First-principles data

Compound & Symmetry & System & Method & Remark & Isotropic ⁹¹Zr hyperfine coupling a [MHz] \\
\hline
monoclinic ZrO2 & P21/c & vanadium (V, which isn't a vacancy) on Zr's site, charge 0, spin 1/2, about C1 symmetry, nucleus: Zr with 7 O at 2.04 to 2.29 Å, 3.15 Å from the atom with the most spin & PBEsol on HSE06 geometries & hardly checked against measurements for such a metal; the isotropic part is numerically unsure by about 3 MHz; the isotropic part lacks core polarization & -17.5 \\
HZO (HfZrO4) & Pc, #7 & complex formed by a vacant O site and La replacing Hf, polar orthorhombic phase, Hf and Zr in alternate (001) planes, charge 0, spin 1/2, on the O site with 2 Hf and 1 Zr at a mean 2.11 Å, about C1 symmetry, nucleus: Zr with 6 O at 2.04 to 2.23 Å, with the most spin & r²SCAN on HSE06 geometries & the isotropic part is numerically unsure by about 3 MHz; the isotropic part lacks core polarization; in a test radical the isotropic part was over 25% off the all-electron value & -93.1 \\
zircon (ZrSiO4) & - & complex formed by a vacant O site and La replacing Zr, charge -2, spin 1/2, about Cs symmetry, nucleus: Zr with 7 O at 2.13 to 2.32 Å, with the most spin & hybrid DFT (HSE06) & hardly checked against measurements for such a metal; much of the isotropic part may be the PAW potential's error; the isotropic part is numerically unsure by about 3 MHz; the orbital term is left out, and may be large; the isotropic part lacks core polarization & -0.83 \\